Simulation summary

| Compound | Symmetry | Method | Result |
|---|---|---|---|
| BaRuZnGa2 intermetallic | #123 | r2SCAN meta-GGA | nearest-neighbour bond length d(Ru–Ga) 2.40 Å; nearest-neighbour bond length d(Ru–Zn) 2.47 Å; nearest-neighbour bond length d(Ba–Zn) 3.40 Å |
| KAsSe2 | #9 | r2SCAN+rVV10 | ΔE_hull 0.0 meV/atom; E_coh 3.06 eV/atom; calculated density 3.73 g/cm^3 |
| ordered K1.5Na0.5CuH3 | #164 | r2SCAN + SOC | valence-band spin-splitting energy 0.00 meV; valence-band spin-splitting coefficient α 0.00 eV Å; spin splitting of the conduction band 0.00 meV; k-linear conduction-band spin-splitting coefficient 0.00 eV Å |
| Ba2MnZrTe5 | Cmc21 | r2SCAN+rVV10 | bulk modulus B 33 GPa |
| Ba6Bi2Te3O18 | Immm | r2SCAN shifted to the HSE06 gap | refractive index for 589 nm light polarised parallel to the a-axis 2.14; refractive index along the b axis at 589 nm 2.13; n_c(589 nm) 2.13 |
| PtAgZn2 | Pmmm | r2SCAN meta-GGA | V/N 15 A^3/atom |
| Ni5Ir2Ga intermetallic | #69 | r2SCAN meta-GGA | electronic density of states N(E_F) with SO coupling 1.05 per eV per atom |
| strontium iridium silicide (Sr2IrSi3) | #69 | r2SCAN meta-GGA | electronic density of states N(E_F) with SO coupling 0.40 per eV per atom |